Calculated properties

r2SCAN ΔSCF on r2SCAN+rVV10 geometries predicts that an N atom (bonded to 2 C and Hf) of intact adsorbed Hf(NEtMe)4 on TiN(100) (clean surface) (coverage 0.56 per nm²) (remark: its lab check passed, but had no case like this; the hole is probably overscreened in this small cell; a charge-transfer final state, so the main line may lie higher) has a N 1s core-level binding energy (CLBE, Fermi-level reference, aligned to one measured peak) of 398.70 eV, a N 1s core-level shift with respect to the substrate line of 1.49 eV and a relaxation contribution to the N 1s chemical shift with respect to the substrate peak of 1.55 eV.
PBEsol ΔSCF on r2SCAN+rVV10 geometries gives a C atom (bonded to 3 H and C; 2.3 Å above the adsorbate-free surface's top heavy atom) of intact adsorbed Hf(NEtMe)4 on amorphous Al2O3 bearing 7.2 OH groups per square nanometer (coverage 0.45 per nm²) (remark: not checked against measurements; one small patch, and a learned potential made the glass; the surface is metastable, as it has a lower form; at best metastable, as a reacted form is lower) a C 1s core-level shift (CLS) relative to the C atom with 3 H and one C as nearest neighbors in the free Hf(NEtMe)4 molecule of -0.47 eV.
r2SCAN+rVV10 predicts that rock salt AlN with Sr on 12.5% of the cation sites and Hf on 12.5% of the cation sites (stress-free, one quasi-random Al36Sr6Hf6N48 cell) has a cell volume normalised by the number of cation sites of 20.64 Å^3.
r2SCAN+rVV10 gives the etch step SF6(g) → 4 F (each on 1 Si) + SF2 (on 1 C) (SF6 breaking its S-F bond) on uncovered 4H-SiC(11-20) (1.07 nm² cell) (remark: not checked against measurements; its electronic state is in doubt) an E(product) − E(separated reactants) of -10.22 eV.
r2SCAN+rVV10 gives ZrO2 (polar orthorhombic, No. 29) doped with Sr and Nb on 6.25% and 12.5% of the cation sites respectively (stress-free, one quasi-random Zr26Nb4Sr2O64 cell) (remark: not checked against measurements) a computed band gap (counting any defect levels) of 3.49 eV.
r2SCAN predicts that Si on Hf's site next to interstitial Cu in monoclinic HfO2 (P21/c) (charge +3) (remark: such values missed their lab check, which had only other elements) has an initial-state chemical shift of the hafnium 4f binding energy for one atom 3.2 Å from the centre of the defect, referenced to the perfect lattice of 0.67 eV, an initial-state chemical shift of the hafnium 4f binding energy for one atom 3.3 Å from the centre of the defect, referenced to the perfect lattice of 0.60 eV, an initial-state chemical shift of the hafnium 4f binding energy for one atom 3.4 Å from the centre of the defect, referenced to the perfect lattice of 1.02 eV, an initial-state chemical shift of the hafnium 4f binding energy for one atom 3.9 Å from the centre of the defect, referenced to the perfect lattice of 0.74 eV and an initial-state chemical shift of the hafnium 4f binding energy for one atom 4.1 Å from the centre of the defect, referenced to the perfect lattice of 0.56 eV.
HSE06 ΔSCF on r2SCAN+rVV10 geometries gives an N atom (bonded to 2 C and Zr, and to Zr of the surface; one of 2 alike) of intact adsorbed Zr(NMe2)4 on bare monoclinic ZrO2(-111) (coverage 0.75 per nm²) (remark: not checked against measurements; at best metastable, as a reacted form is lower) a N 1s binding energy shift with respect to N bound to 2 C and one Zr in gas-phase TDMAZr of -0.17 eV.
rev-vdW-DF2 predicts that adsorbed cyclic C(CH3)CH2CH2CH2CH on the HfN(100) surface exposing both Hf and N has a change in zero-point vibrational energy (ZPVE) upon adsorption of -0.08 eV, an adsorbate net charge from Bader charge analysis of -1.14 e, a ΔWF on adsorption, 1.03 nm² per adsorbate of 0.41 eV and a highest harmonic vibrational frequency of the adsorbate of 2968 cm^-1.
r2SCAN gives a Ga atom (bonded to 5 O; 3.04 Å from the defect) at interstitial H (charge -1; as H on metal; nearest metals Ga at 1.7 Å, In at 1.9 Å, Ga at 3.0 Å, In at 3.2 Å and In at 3.4 Å) in a-In-Ga-O (cation ratio In:Ga = 2:1) (remark: not checked against measurements; a learned potential made the glass; the structure isn't a minimum in HSE06; usually not the lowest form at this charge; without the cell's charged background, about 0.2 eV higher per unit of positive charge; with the core hole its sign may differ) an initial-state Ga 1s core-level binding energy shift relative to the Ga average in the defect-free film of -0.24 eV and a Ga 1s BE shift (initial state only, same atom, defective minus pristine) of -0.16 eV.
LAK on r2SCAN geometries predicts that a Ga atom (bonded to 5 O; 3.01 Å from the defect) at an O vacancy holding two H (charge 0; as two H on metals; the missing O was bonded to 3 Ga; nearest metals Ga at 1.9 Å, Ga at 2.1 Å, Ga at 2.6 Å, Ga at 3.0 Å and Ga at 3.4 Å) in a-Ga-Zn-O (cation ratio Ga:Zn = 5:1) (remark: such values missed their lab check; a learned potential made the glass) has a nuclear quadrupole coupling constant C_Q of ⁷¹Ga of 25.9 MHz.
PBEsol ΔSCF on r2SCAN+rVV10 geometries gives an N atom (in C6H18N3Sn; bonded to 2 C and Sn, and to Si of the surface; N-C 1.49 Å, N-Sn 2.30 Å, N-surface Si 1.89 Å) of reacted Sn(NMe2)4 (split into C6H18N3Sn (on Ni and Si) and C2H6N (on Si)) on bare NiSi (010) substrate (Pnma axes, b < a, c) (coverage 0.44 per nm²) (remark: its lab check passed, but had no case like this; the thin slab distorts; the surface is metastable, as it has a lower form; other products may be lower) a N 1s core-level binding energy (CLBE, Fermi-level reference, aligned to one measured peak) of 399.55 eV.
ωB97M-V//ωB97X-D3(BJ) gives the gas-phase proton-transfer reaction Ga(CH3)3 + HBr → Ga(CH3)2Br + CH4 a ΔH_rxn at 298 K of -160.0 kJ mol⁻¹, a Gibbs free energy change for the reaction at 100 °C and 1 bar of -157.3 kJ mol⁻¹, a Gibbs free energy change for the reaction at 200 °C and 1 bar of -156.6 kJ mol⁻¹, a Gibbs free energy change for the reaction at 300 °C and 1 bar of -155.8 kJ mol⁻¹ and a Gibbs free energy change for the reaction at 400 °C and 1 bar of -154.8 kJ mol⁻¹.
PBEsol at r2SCAN's lattice gives As on Ga's site next to C on As's site in zinc-blende GaAs (F-43m) (charge 0, C3v symmetry, local vibrational mode: the highest of 2, 2-fold degenerate) a harmonic frequency calculated in the 64-atom host supercell with one k-point of 505 cm^-1.
r2SCAN+rVV10 gives the etch step (*Si)2(*SiH)Si(NH2) + HF(g) + HF(g) → (*Si)(*SiH)SiF(NH2) + *SiH + HF(g) (HF breaking the Si-Si back bond, with a second HF as the proton's relay) on (2×1)-reconstructed Si(100) surface with one NH2/H pair on every dimer and all NH2 on the same side of the row (1.18 nm² cell) a length of the newly formed Si–F bond in the product of 1.63 Å and a length of the newly formed Si–H bond in the product of 1.48 Å.
r2SCAN predicts that an N vacancy in the near-interface region of Si3N4 on polar-face Al0.25Ga0.75N (3.9 Å into the Al0.25Ga0.75N from interface 1, the metal face, (0001), of Al0.25Ga0.75N against Si3N4) (remark: one site in one model; shallow levels aren't counted) has a preferred charge state in the p-type limit (Fermi level at the Al0.25Ga0.75N VBM) of 3 e and a favored charge state under n-type-limit conditions, E_F = E_C of Al0.25Ga0.75N of -1 e.
r2SCAN+rVV10 predicts that polar orthorhombic (space group No. 29) HfO2 with Ca on 3.12% of cation sites, compensating V_O on 1.56% and uncompensated V_O on 3.12% of O sites (stress-free, one quasi-random Hf31CaO61 cell, single domain, axis 1 the long one and 3 along the polarization as counted from fluorite) has a clamped-ion contribution to the piezoelectric constant e33 of 0.56 C m⁻², an internal-relaxation part of the piezoelectric stress coefficient e33 of -2.05 C m⁻² and a clamped-ion elastic stiffness constant c33 of 432 GPa.